crystal	system	method	result
gaseous Mo(CO)4(CNMe)⁻	doublet, anion of: tetracarbonyl(methyl isocyanide)molybdenum	ωB97X-D3(BJ)	maximum net Hirshfeld spin population (α − β) on one metal-bound CO 0.19; Hirshfeld spin population on the methyl isocyanide ligand 0.27
gaseous Ru(CO)4(CNMe)⁺	doublet, cation of: tetracarbonyl(methyl isocyanide)ruthenium	ωB97X-D3(BJ)	maximum net Hirshfeld spin population (α − β) on one metal-bound CO 0.09; Hirshfeld spin population on the methyl isocyanide ligand 0.06
gaseous Pt(CO)2(CNMe)⁺	doublet, cation of: dicarbonyl(methyl isocyanide)platinum	ωB97X-D3(BJ)	maximum net Hirshfeld spin population (α − β) on one metal-bound CO 0.11; Hirshfeld spin population on the methyl isocyanide ligand 0.08
gaseous Ru(dmbd)(CO)3⁺	doublet, cation of: tricarbonyl(2,3-dimethylbutadiene)ruthenium	ωB97X-D3(BJ)	maximum net Hirshfeld spin population (α − β) on one metal-bound CO 0.07
gaseous W(CO)3(PH3)⁺	doublet, cation of: tricarbonyl(phosphine)tungsten	ωB97X-D3(BJ)	maximum net Hirshfeld spin population (α − β) on one metal-bound CO 0.09; Hirshfeld spin population on the PH₃ ligand 0.04
gaseous Co(CO)2(NO)(CNMe)⁺	doublet, cation of: dicarbonyl(methyl isocyanide)(nitrosyl)cobalt	ωB97X-D3(BJ)	maximum net Hirshfeld spin population (α − β) on one metal-bound CO 0.02; Hirshfeld spin population on the nitrosyl ligand -0.79; Hirshfeld spin population on the methyl isocyanide ligand 0.04
gaseous W(CO)5(NCMe)⁺	doublet, cation of: (acetonitrile)pentacarbonyltungsten	ωB97X-D3(BJ)	maximum net Hirshfeld spin population (α − β) on one metal-bound CO 0.13; Hirshfeld spin population on the acetonitrile ligand 0.06
gaseous Ru(CO)4(PMe3)⁺	doublet, cation of: tetracarbonyl(trimethylphosphine)ruthenium	ωB97X-D3(BJ)	maximum net Hirshfeld spin population (α − β) on one metal-bound CO 0.10; Hirshfeld ρ_spin(PMe3) 0.06
gaseous Ni(CO)2(SMe2)⁺	doublet, cation of: dicarbonyl(dimethyl sulfide)nickel	ωB97X-D3(BJ)	maximum net Hirshfeld spin population (α − β) on one metal-bound CO 0.03; Hirshfeld spin population on the dimethyl sulfide ligand 0.05
gaseous Ru(CO)4(NMe3)⁺	doublet, cation of: tetracarbonyl(trimethylamine)ruthenium	ωB97X-D3(BJ)	maximum net Hirshfeld spin population (α − β) on one metal-bound CO 0.09; Hirshfeld spin population on the trimethylamine ligand 0.05
gaseous Pt(CO)2(NH3)⁺	doublet, cation of: amminedicarbonylplatinum	ωB97X-D3(BJ)	maximum net Hirshfeld spin population (α − β) on one metal-bound CO 0.12; Hirshfeld spin population ρs(NH₃) 0.05
gaseous Ru(CO)4(thf)⁺	doublet, cation of: tetracarbonyl(tetrahydrofuran)ruthenium	ωB97X-D3(BJ)	maximum net Hirshfeld spin population (α − β) on one metal-bound CO 0.08; Hirshfeld spin population on the tetrahydrofuran ligand 0.03
gaseous Ni(CO)3(NH3)⁺	doublet, cation of: amminetricarbonylnickel	ωB97X-D3(BJ)	maximum net Hirshfeld spin population (α − β) on one metal-bound CO 0.03; Hirshfeld spin population ρs(NH₃) 0.03
gaseous Fe(CO)4(CNMe)⁺	doublet, cation of: tetracarbonyl(methyl isocyanide)iron	ωB97X-D3(BJ)	maximum net Hirshfeld spin population (α − β) on one metal-bound CO 0.03; Hirshfeld spin population on the methyl isocyanide ligand 0.02
gaseous W(CO)4(SMe2)⁻	doublet, anion of: tetracarbonyl(dimethyl sulfide)tungsten	ωB97X-D3(BJ)	maximum net Hirshfeld spin population (α − β) on one metal-bound CO 0.28; Hirshfeld spin population on the dimethyl sulfide ligand 0.07
gaseous Ru(CO)3(thf)⁻	doublet, anion of: tricarbonyl(tetrahydrofuran)ruthenium	ωB97X-D3(BJ)	maximum net Hirshfeld spin population (α − β) on one metal-bound CO 0.14; Hirshfeld spin population on the tetrahydrofuran ligand 0.05